Relaxed structures from a DFT study of S on P's site at the Ga core of the Lomer edge dislocation in GaP (F-43m)

They can include metastable forms and reference structures, such as a clean host or a free molecule. Learned potentials proposed many of the starting structures, and made any amorphous part.

The defect in the dipole's cell (Ga280P279S, charge +1), relaxed in r2SCAN:
560
Lattice="19.1433 -19.3605 -1.9294 19.1434 19.3605 1.9258 0 0 15.4207" pbc="T T T"
Ga 19.17 -17.302 -0.002
P 17.366 -15.868 -0.002
P 21.185 -15.919 -0.002
Ga 19.657 -11.772 -0.002
Ga 23.494 -11.806 -0.002
Ga 15.91 -11.674 -0.001
Ga 12.146 -11.51 -0.001
P 25.492 -10.457 -0.003
P 21.593 -10.389 -0.002
P 10.206 -10.257 0
P 14.078 -10.264 0
P 17.819 -10.336 -0.002
Ga 8.296 -6.411 -0.005
Ga 12.122 -6.436 0
Ga 15.874 -6.309 -0.005
Ga 19.594 -6.224 -0.002
Ga 23.45 -6.209 -0.003
Ga 27.379 -6.126 -0.003
Ga 31.323 -6.126 -0.003
P 10.225 -5.157 0.009
P 6.46 -5.024 0.001
P 13.941 -5.023 0.008
P 17.655 -4.839 -0.001
P 21.466 -4.827 -0.002
P 25.354 -4.771 -0.003
P 33.347 -4.771 -0.003
P 29.351 -4.657 -0.002
Ga 8.959 -1.204 0.003
Ga 5.317 -0.789 0.002
Ga 15.097 -0.789 0.01
Ga 1.467 -0.715 0
Ga 18.947 -0.714 0
Ga 22.83 -0.67 -0.002
Ga 35.871 -0.67 -0.003
Ga 26.781 -0.576 -0.003
Ga 31.92 -0.576 -0.003
Ga 11.375 -1.132 0.074
P 18.787 -18.647 1.926
Ga 21.397 -14.552 1.925
Ga 17.584 -14.509 1.926
P 23.407 -13.203 1.925
P 19.543 -13.139 1.925
P 15.837 -12.996 1.927
Ga 10.205 -8.968 1.927
Ga 14.071 -8.972 1.927
Ga 17.823 -8.995 1.924
Ga 21.599 -9 1.925
Ga 25.485 -9.025 1.925
Ga 29.351 -9.032 1.925
P 8.277 -7.698 1.924
P 12.141 -7.71 1.931
P 15.943 -7.621 1.924
P 19.689 -7.591 1.926
P 23.53 -7.613 1.925
P 27.417 -7.563 1.925
Ga 10.206 -3.88 1.943
Ga 6.568 -3.716 1.929
Ga 13.85 -3.71 1.936
Ga 17.473 -3.484 1.929
Ga 21.288 -3.453 1.926
Ga 25.224 -3.373 1.925
Ga 33.479 -3.373 1.925
Ga 29.352 -3.224 1.925
P 8.449 -2.432 1.936
P 11.966 -2.433 1.934
P 4.915 -2.126 1.928
P 15.503 -2.125 1.932
P 19.286 -2.063 1.927
P 23.144 -2.032 1.925
P 35.558 -2.033 1.924
P 27.152 -1.928 1.925
P 31.55 -1.928 1.925
Ga 7.861 1.837 1.932
Ga 12.546 1.834 1.931
Ga 3.885 2.015 1.929
Ga 16.527 2.014 1.927
Ga 20.387 2.06 1.926
Ga 24.173 2.118 1.926
Ga 34.528 2.118 1.924
Ga 27.699 2.575 1.925
Ga 31 2.573 1.925
P 10.208 2.986 1.927
P 5.992 3.331 1.926
P 14.418 3.325 1.921
P 18.371 3.44 1.925
P 22.191 3.493 1.925
P 25.756 3.771 1.925
P 32.943 3.77 1.925
P 29.35 4.12 1.925
Ga 8.27 7.418 1.927
Ga 12.146 7.42 1.927
Ga 16.063 7.555 1.926
Ga 19.901 7.588 1.926
Ga 23.649 7.691 1.925
Ga 27.41 7.851 1.925
P 10.207 8.883 1.927
P 14.066 8.904 1.926
P 17.964 8.97 1.926
P 21.737 9.024 1.925
P 25.482 9.101 1.925
Ga 23.683 13.048 1.925
Ga 19.964 13.137 1.926
Ga 16.108 13.151 1.927
P 18.09 14.533 1.926
P 21.901 14.52 1.926
Ga 19.169 -17.302 3.853
P 17.366 -15.868 3.853
P 21.184 -15.919 3.853
Ga 19.656 -11.771 3.852
Ga 23.494 -11.806 3.853
Ga 15.91 -11.672 3.854
Ga 12.146 -11.508 3.854
P 25.492 -10.457 3.853
P 21.593 -10.389 3.853
P 10.206 -10.255 3.855
P 14.078 -10.262 3.854
P 17.818 -10.334 3.852
Ga 8.291 -6.415 3.856
Ga 12.121 -6.417 3.856
Ga 15.874 -6.309 3.855
Ga 19.596 -6.223 3.854
Ga 23.452 -6.209 3.853
Ga 27.379 -6.126 3.852
Ga 31.323 -6.126 3.852
P 10.207 -5.165 3.859
P 6.458 -5.023 3.855
P 13.954 -5.024 3.856
P 17.659 -4.841 3.855
P 21.469 -4.828 3.853
P 25.355 -4.771 3.853
P 33.347 -4.771 3.852
P 29.351 -4.656 3.852
Ga 8.992 -1.18 3.861
Ga 11.413 -1.177 3.864
Ga 5.319 -0.788 3.857
Ga 15.093 -0.784 3.859
Ga 1.467 -0.714 3.855
Ga 18.948 -0.713 3.855
Ga 22.831 -0.67 3.853
Ga 35.87 -0.67 3.852
Ga 26.781 -0.576 3.853
Ga 31.92 -0.575 3.852
P 7.422 0.519 3.856
P 12.989 0.517 3.855
P 3.518 0.668 3.855
P 16.896 0.669 3.854
P 20.77 0.715 3.853
P 24.656 0.786 3.853
P 34.046 0.786 3.852
P 28.23 1.294 3.852
P 30.47 1.294 3.853
Ga 10.209 4.457 3.857
Ga 6.153 4.716 3.855
Ga 14.259 4.713 3.853
Ga 18.16 4.808 3.853
Ga 21.974 4.853 3.853
Ga 25.657 5.092 3.853
Ga 33.042 5.091 3.852
Ga 29.35 5.366 3.853
P 8.248 5.97 3.854
P 12.167 5.971 3.854
P 16.149 6.155 3.852
P 20.014 6.22 3.853
P 23.721 6.367 3.852
P 27.417 6.571 3.853
P 31.284 6.571 3.853
Ga 14.074 10.336 3.854
Ga 17.958 10.36 3.854
Ga 21.733 10.363 3.853
Ga 25.491 10.396 3.85
P 16.028 11.747 3.854
P 23.611 11.736 3.853
P 12.141 11.797 3.854
P 19.867 11.768 3.854
Ga 18.272 15.907 3.854
Ga 22.089 15.876 3.854
P 20.273 17.296 3.853
P 18.787 -18.647 5.781
Ga 21.396 -14.552 5.781
Ga 17.584 -14.508 5.781
P 23.407 -13.202 5.781
P 19.542 -13.138 5.781
P 15.837 -12.995 5.781
Ga 10.206 -8.965 5.782
Ga 14.07 -8.97 5.781
Ga 17.825 -8.997 5.781
Ga 21.6 -9 5.78
Ga 25.486 -9.025 5.78
Ga 29.351 -9.032 5.78
P 8.272 -7.705 5.782
P 12.143 -7.707 5.782
P 15.947 -7.624 5.782
P 19.691 -7.592 5.781
P 23.531 -7.614 5.78
P 27.417 -7.564 5.78
Ga 10.205 -3.879 5.782
Ga 6.572 -3.713 5.782
Ga 13.84 -3.712 5.782
Ga 17.469 -3.482 5.781
Ga 21.288 -3.453 5.781
Ga 25.224 -3.373 5.78
Ga 33.479 -3.373 5.78
Ga 29.351 -3.224 5.78
P 8.45 -2.428 5.782
P 11.962 -2.429 5.782
P 4.915 -2.127 5.782
P 15.498 -2.127 5.781
P 19.285 -2.064 5.781
P 23.144 -2.032 5.781
P 35.557 -2.033 5.779
P 27.152 -1.927 5.78
P 31.55 -1.928 5.78
Ga 7.858 1.838 5.782
Ga 12.551 1.841 5.782
Ga 3.884 2.015 5.783
Ga 16.529 2.017 5.781
Ga 20.389 2.061 5.781
Ga 24.173 2.119 5.781
Ga 34.528 2.119 5.779
Ga 27.7 2.575 5.78
Ga 31 2.574 5.78
P 10.207 2.987 5.782
P 5.989 3.332 5.782
P 14.423 3.33 5.782
P 18.374 3.442 5.781
P 22.192 3.494 5.781
P 25.756 3.771 5.78
P 32.944 3.771 5.78
P 29.35 4.121 5.78
Ga 8.27 7.417 5.782
Ga 12.146 7.418 5.782
Ga 16.062 7.552 5.782
Ga 19.901 7.588 5.781
Ga 23.65 7.692 5.779
Ga 27.41 7.853 5.78
P 10.207 8.883 5.782
P 14.066 8.903 5.782
P 17.963 8.968 5.781
P 21.737 9.024 5.78
P 25.482 9.103 5.778
Ga 19.963 13.137 5.781
Ga 23.683 13.05 5.781
Ga 16.108 13.151 5.782
P 18.089 14.533 5.781
P 21.899 14.52 5.781
Ga 19.17 -17.302 7.708
P 17.366 -15.868 7.708
P 21.184 -15.919 7.708
Ga 19.656 -11.771 7.709
Ga 23.494 -11.805 7.708
Ga 15.91 -11.672 7.709
Ga 12.146 -11.508 7.709
P 25.492 -10.457 7.708
P 21.593 -10.389 7.708
P 10.206 -10.255 7.709
P 14.078 -10.262 7.708
P 17.819 -10.335 7.71
Ga 8.291 -6.415 7.708
Ga 12.121 -6.417 7.707
Ga 15.874 -6.309 7.708
Ga 19.596 -6.223 7.708
Ga 23.452 -6.21 7.708
Ga 27.379 -6.126 7.708
Ga 31.323 -6.126 7.707
P 10.207 -5.165 7.704
P 6.458 -5.023 7.708
P 13.954 -5.024 7.707
P 17.659 -4.841 7.707
P 21.469 -4.828 7.708
P 25.355 -4.771 7.708
P 33.347 -4.771 7.707
P 29.351 -4.656 7.707
Ga 8.993 -1.181 7.703
Ga 11.413 -1.177 7.701
Ga 5.319 -0.789 7.708
Ga 15.092 -0.784 7.704
Ga 1.467 -0.714 7.71
Ga 18.948 -0.713 7.708
Ga 22.831 -0.67 7.708
Ga 35.87 -0.67 7.707
Ga 26.781 -0.576 7.708
Ga 31.92 -0.575 7.707
P 7.422 0.518 7.709
P 12.989 0.517 7.708
P 3.518 0.668 7.71
P 16.896 0.669 7.708
P 20.77 0.714 7.708
P 24.656 0.785 7.708
P 34.046 0.786 7.707
P 28.23 1.294 7.708
P 30.47 1.294 7.708
Ga 10.209 4.457 7.707
Ga 6.152 4.716 7.71
Ga 14.259 4.713 7.711
Ga 18.161 4.808 7.709
Ga 21.975 4.854 7.709
Ga 25.657 5.092 7.708
Ga 33.042 5.092 7.707
Ga 29.35 5.367 7.708
P 8.248 5.97 7.71
P 12.167 5.971 7.71
P 16.149 6.155 7.711
P 20.014 6.221 7.709
P 23.722 6.369 7.708
P 27.417 6.572 7.708
P 31.284 6.572 7.707
Ga 14.074 10.336 7.709
Ga 17.958 10.36 7.708
Ga 21.733 10.363 7.708
Ga 25.488 10.392 7.708
P 16.028 11.747 7.709
P 23.61 11.736 7.708
P 12.141 11.797 7.709
P 19.866 11.768 7.708
Ga 18.271 15.907 7.709
Ga 22.089 15.877 7.708
P 20.272 17.296 7.708
P 18.788 -18.647 9.636
Ga 21.397 -14.552 9.636
Ga 17.584 -14.509 9.636
P 23.407 -13.203 9.636
P 19.543 -13.139 9.636
P 15.837 -12.996 9.636
Ga 10.205 -8.968 9.636
Ga 14.071 -8.973 9.636
Ga 17.822 -8.995 9.638
Ga 21.599 -9 9.636
Ga 25.485 -9.025 9.636
Ga 29.351 -9.032 9.635
P 8.277 -7.699 9.64
P 12.142 -7.71 9.632
P 15.943 -7.621 9.639
P 19.689 -7.591 9.636
P 23.53 -7.613 9.636
P 27.417 -7.563 9.635
Ga 10.206 -3.88 9.621
Ga 6.567 -3.717 9.635
Ga 13.85 -3.71 9.626
Ga 17.473 -3.484 9.633
Ga 21.288 -3.453 9.635
Ga 25.224 -3.373 9.635
Ga 33.479 -3.373 9.635
Ga 29.351 -3.224 9.635
P 8.449 -2.433 9.627
P 11.966 -2.432 9.631
P 4.915 -2.127 9.636
P 15.504 -2.125 9.631
P 19.287 -2.063 9.636
P 23.144 -2.032 9.636
P 35.558 -2.033 9.634
P 27.152 -1.928 9.635
P 31.55 -1.928 9.635
Ga 7.861 1.837 9.633
Ga 12.547 1.834 9.633
Ga 3.885 2.015 9.636
Ga 16.527 2.014 9.635
Ga 20.388 2.06 9.636
Ga 24.173 2.118 9.636
Ga 34.528 2.118 9.634
Ga 27.699 2.575 9.635
Ga 31 2.574 9.635
P 10.209 2.986 9.637
P 5.992 3.33 9.638
P 14.418 3.325 9.642
P 18.371 3.44 9.637
P 22.191 3.493 9.636
P 25.756 3.771 9.635
P 32.944 3.77 9.635
P 29.35 4.121 9.635
Ga 8.27 7.418 9.637
Ga 12.146 7.42 9.636
Ga 16.063 7.555 9.637
Ga 19.901 7.589 9.636
Ga 23.65 7.692 9.637
Ga 27.41 7.853 9.635
P 10.207 8.883 9.637
P 14.066 8.904 9.637
P 17.964 8.97 9.637
P 21.737 9.024 9.636
P 25.482 9.103 9.638
Ga 19.963 13.137 9.636
Ga 23.683 13.05 9.635
Ga 16.107 13.151 9.637
P 18.089 14.533 9.636
P 21.899 14.519 9.636
Ga 11.374 -1.131 11.489
Ga 19.17 -17.302 11.564
P 17.366 -15.868 11.563
P 21.185 -15.919 11.563
Ga 19.657 -11.772 11.563
Ga 23.494 -11.806 11.563
Ga 15.91 -11.674 11.564
Ga 12.146 -11.51 11.564
P 25.492 -10.458 11.563
P 21.593 -10.39 11.563
P 10.207 -10.257 11.563
P 14.078 -10.264 11.563
P 17.819 -10.336 11.564
Ga 8.296 -6.411 11.568
Ga 12.121 -6.436 11.563
Ga 15.875 -6.31 11.568
Ga 19.594 -6.224 11.564
Ga 23.45 -6.21 11.563
Ga 27.379 -6.126 11.563
Ga 31.323 -6.126 11.563
P 10.224 -5.157 11.554
P 6.46 -5.024 11.563
P 13.941 -5.024 11.554
P 17.655 -4.839 11.563
P 21.466 -4.827 11.563
P 25.354 -4.771 11.563
P 33.347 -4.771 11.563
P 29.35 -4.657 11.563
Ga 8.958 -1.205 11.56
Ga 5.316 -0.789 11.562
Ga 15.098 -0.789 11.553
Ga 1.467 -0.715 11.565
Ga 18.947 -0.714 11.562
Ga 22.83 -0.67 11.563
Ga 35.871 -0.67 11.562
Ga 26.781 -0.576 11.563
Ga 31.92 -0.576 11.562
P 7.424 0.52 11.566
P 12.994 0.51 11.578
P 3.518 0.669 11.565
P 16.894 0.669 11.565
P 20.768 0.714 11.564
P 24.655 0.785 11.564
P 34.046 0.785 11.562
P 28.229 1.294 11.563
P 30.47 1.293 11.563
Ga 10.209 4.459 11.562
Ga 6.153 4.716 11.564
Ga 14.26 4.718 11.565
Ga 18.16 4.809 11.564
Ga 21.974 4.853 11.564
Ga 25.657 5.092 11.563
Ga 33.043 5.091 11.562
Ga 29.35 5.366 11.563
P 8.248 5.97 11.565
P 12.167 5.972 11.565
P 16.15 6.157 11.564
P 20.014 6.221 11.564
P 23.721 6.367 11.563
P 27.417 6.571 11.563
P 31.284 6.571 11.562
Ga 14.073 10.336 11.565
Ga 17.959 10.361 11.564
Ga 21.733 10.363 11.564
Ga 25.491 10.396 11.566
P 16.028 11.747 11.564
P 23.611 11.736 11.563
P 12.141 11.797 11.564
P 19.867 11.769 11.564
Ga 18.271 15.907 11.564
Ga 22.088 15.876 11.563
P 20.273 17.296 11.563
P 18.788 -18.647 13.491
Ga 21.397 -14.552 13.491
Ga 17.584 -14.509 13.491
P 23.407 -13.202 13.49
P 19.543 -13.139 13.491
P 15.837 -12.996 13.492
Ga 10.204 -8.972 13.492
Ga 14.072 -8.977 13.492
Ga 17.826 -8.999 13.491
Ga 21.6 -9.001 13.491
Ga 25.486 -9.026 13.491
Ga 29.351 -9.032 13.49
P 8.276 -7.702 13.492
P 12.142 -7.714 13.492
P 15.945 -7.626 13.492
P 19.69 -7.592 13.491
P 23.53 -7.614 13.491
P 27.417 -7.564 13.491
Ga 10.167 -3.918 13.492
Ga 13.874 -3.751 13.491
Ga 6.567 -3.725 13.493
Ga 17.458 -3.489 13.491
Ga 21.28 -3.454 13.491
Ga 25.221 -3.373 13.49
Ga 33.479 -3.373 13.49
Ga 29.351 -3.225 13.49
P 8.458 -2.433 13.492
S 11.958 -2.443 13.492
P 4.924 -2.126 13.493
P 15.471 -2.119 13.492
P 19.27 -2.064 13.491
P 23.137 -2.033 13.491
P 35.56 -2.033 13.49
P 27.149 -1.928 13.491
P 31.55 -1.928 13.49
Ga 7.862 1.839 13.492
Ga 12.542 1.851 13.492
Ga 3.885 2.015 13.493
Ga 16.527 2.017 13.492
Ga 20.388 2.06 13.491
Ga 24.173 2.118 13.491
Ga 34.528 2.118 13.489
Ga 27.699 2.575 13.49
Ga 31 2.573 13.49
P 10.208 2.99 13.492
P 5.992 3.331 13.492
P 14.421 3.331 13.492
P 18.372 3.441 13.492
P 22.191 3.493 13.491
P 25.756 3.771 13.49
P 32.943 3.77 13.49
P 29.35 4.12 13.49
Ga 8.27 7.417 13.492
Ga 12.146 7.42 13.492
Ga 16.063 7.555 13.492
Ga 19.901 7.588 13.491
Ga 23.649 7.691 13.491
Ga 27.41 7.851 13.49
P 10.207 8.883 13.492
P 14.066 8.904 13.492
P 17.964 8.97 13.492
P 21.737 9.024 13.491
P 25.481 9.101 13.491
Ga 23.683 13.048 13.491
Ga 19.964 13.137 13.492
Ga 16.108 13.151 13.492
P 18.09 14.533 13.492
P 21.901 14.52 13.491
P 7.424 0.521 15.42
P 12.994 0.51 15.407
P 3.518 0.669 15.421
P 16.894 0.668 15.417
P 20.768 0.714 15.418
P 24.655 0.785 15.418
P 34.046 0.785 15.417
P 28.229 1.294 15.418
P 30.47 1.293 15.418
Ga 10.209 4.459 15.423
Ga 6.153 4.716 15.42
Ga 14.26 4.718 15.42
Ga 18.16 4.809 15.419
Ga 21.974 4.853 15.419
Ga 25.657 5.092 15.418
Ga 33.043 5.09 15.418
Ga 29.35 5.366 15.418
P 8.248 5.97 15.42
P 12.167 5.972 15.42
P 16.15 6.157 15.419
P 20.014 6.221 15.419
P 23.721 6.367 15.418
P 27.417 6.571 15.418
P 31.284 6.571 15.418
Ga 14.073 10.336 15.42
Ga 17.958 10.36 15.42
Ga 21.732 10.362 15.418
Ga 25.489 10.393 15.418
P 16.028 11.747 15.42
P 23.611 11.735 15.418
P 12.141 11.797 15.42
P 19.867 11.769 15.419
Ga 18.274 15.907 15.419
Ga 22.094 15.875 15.419
P 20.278 17.296 15.419
